Computed values

the Sc6GeS5 (010) surface in #12 (outermost layer Sc2S2, subsurface Sc2GeS) was studied in r²SCAN, where its specific surface energy equals 1.1 J m⁻².
A pair of Cu_Sc and Sc_Cu antisite defects in Cu2ScO4 in #88 (charge: 0) was studied in r²SCAN, where its formation energy of a pair of neighbouring anti-site defects equals 2.52 eV.
Within r²SCAN+rVV10 with HSE06 band edges, an antimony-on-germanium antisite in GeSb2Te4 in #160 (in the growth regime where the defect forms most readily) (remark: further charges may be stable) is found to have a charge-state +1 formation energy (EF at the VB maximum) of 0.04 eV and a charge-state 0 formation energy (EF at the VB maximum) of 0.44 eV.
A phosphorus-on-zinc antisite in Mg2ZnP2 in #156 was studied in r²SCAN with HSE06 band edges, where its unpaired-spin count for q = +3 equals 0.00, its unpaired-spin count for q = +1 equals 0.00, its unpaired-spin count for q = -1 equals 0.00, its unpaired-spin count for q = -2 equals 1 and its unpaired-spin count for q = -3 equals 0.00.